Compound & Symmetry & Case & Theory & Remark & Result \\
\hline
β-Si3N4 & P63/m & vanadium (V, which isn't a vacancy) on Si's site, net spin 1 μB at charge 0 and 2 μB at charge -1 & HISS & such values missed their lab check & spectral width of the emission at T = 0 K (e⁻ capture, initial q = 0) 0.66 eV; PL FWHM (0 K, hole capture, initial charge -1) 0.64 eV \\
monoclinic ZrO₂ & #14 & ruthenium substituting for zirconium, total spin moment of 3 μB in the +1 charge state and 2 μB in the 0 charge state & HISS & the host also self-traps holes; such values missed their lab check & PL FWHM (0 K, hole capture, initial charge 0) 0.53 eV \\
c-Si & - & defect pair of a substitutional indium dopant and a substitutional boron dopant, total spin moment of 0 μB in the 0 charge state and 1 μB in the -1 charge state & HISS & the spin is unsure; such values missed their lab check & spectral width of the emission at T = 0 K (e⁻ capture, initial q = 0) 0.16 eV; PL FWHM (0 K, hole capture, initial charge -1) 0.10 eV \\
4H-SiC & - & iridium substituting for silicon, h configuration on the Si sublattice, M(q = 0) = 1 μ_B, M(q = -1) = 2 μ_B & DD-r²SCAN & such values missed their lab check & spectral width of the emission at T = 0 K (e⁻ capture, initial q = 0) 0.37 eV; PL FWHM (0 K, hole capture, initial charge -1) 0.36 eV \\
monoclinic HfO₂ & - & sulfur substituting for oxygen, O site in a shell of 3 Hf, mean radius 2.08 Å, charge states +5 and +4 with net moments of 1 μB and 0 μB respectively & HSE06 & it has rearranged away from the named sites; one charge is never the lowest (negative U); the same atoms are lower as another defect; an unsure charge correction; such values missed their lab check & spectral width of the emission at T = 0 K (e⁻ capture, initial q = +5) 0.50 eV \\
InGaZnO₄ & #10 & defect pair of interstitial hydrogen and a vacancy on the gallium sublattice, ordered cation arrangement, net magnetization 1 μB (q = -1), 0 μB (q = -2) & DD-r²SCAN & one charge is never the lowest (negative U); such values missed their lab check & spectral width of the emission at T = 0 K (e⁻ capture, initial q = -1) 0.50 eV; PL FWHM (0 K, hole capture, initial charge -2) 0.38 eV \\
beta-Ga₂O₃ & #12 & manganese substituting for gallium, Ga site in a shell of 6 O, mean radius 2.00 Å, charge states +1 and 0 with net moments of 3 μB and 4 μB respectively & HISS & the host also self-traps holes; such values missed their lab check & PL FWHM (0 K, hole capture, initial charge 0) 0.58 eV \\
rutile TiO₂ & #136 & silver substituting for titanium, spin-polarized, total moment 0 μB at charge state -1 and 1 μB at charge state -2, not the lowest-energy structure but a metastable one at charge state -2 & DD-r²SCAN & the spin is unsure; a lower electronic state was found; depends on the cell's size; such values missed their lab check & spectral width of the emission at T = 0 K (e⁻ capture, initial q = -1) 0.54 eV \\
bixbyite In₂O₃ & - & iron substituting for indium, indium site having 6 oxygen neighbours, mean distance 2.18 Å, excess of spin-up over spin-down worth 3 μB at charge +2 and 4 μB at charge +1, charge +1 relaxed to a metastable form & DD-r²SCAN & such values missed their lab check & spectral width of the emission at T = 0 K (e⁻ capture, initial q = +2) 0.48 eV \\
zinc-blende GaAs & #216 & phosphorus substituting for gallium, spin-polarized, total moment 1 μB at charge state +1 and 0 μB at charge state 0, not the lowest-energy structure but a metastable one at charge state 0 & r²SCAN & the same atoms are lower as another defect; such values missed their lab check & PL FWHM (0 K, hole capture, initial charge 0) 0.11 eV \\
α-quartz SiO2 & P3221 & S on O's site next to a vacancy of O, net spin 1 μB at charge +1 and 0 μB at charge 0, in a metastable form at charge +1 & HSE06 & one charge is never the lowest (negative U); such values missed their lab check & spectral width of the emission at T = 0 K (e⁻ capture, initial q = +1) 0.64 eV \\
alpha-Al₂O₃ & - & phosphorus substituting for oxygen, spin-polarized, total moment 0 μB at charge state +3 and 1 μB at charge state +2, not the lowest-energy structure but a metastable one at charge state +2 & HSE06 & it has rearranged away from the named sites; one charge is never the lowest (negative U); such values missed their lab check & spectral width of the emission at T = 0 K (e⁻ capture, initial q = +3) 0.54 eV; PL FWHM (0 K, hole capture, initial charge +2) 0.57 eV \\